DFT results

Compound; Case; Functional; Remark; Log10 of the uptake rate on Mo(110) over that on hydroxylated cristobalite (250 °C); Log10 of the uptake rate on Mo(110) over that on hydroxylated cristobalite (400 °C); Log10 of the uptake rate on Mo(110) over that on hydroxylated cristobalite (550 °C)
bare Mo(110) versus α-cristobalite SiO2(101) with 4.9 single silanols per nm²; "initial uptake of MoO2Cl2 after the inhibitor (dimethylamino)trimethylsilane (100 Pa; a full layer wherever it stays), precursor pressure at the surface 10 Pa"; transition-state theory on rev-vdW-DF2//r2SCAN+rVV10 (no better than guessing on published processes); "this method missed its lab check on sticking probabilities; first steps on ideal surfaces, not a film's selectivity; this approach missed its lab check on selectivity; uptake on Mo(110) may be too high; uptake on hydroxylated cristobalite may be too high"; 13.3; 11.7; 10.6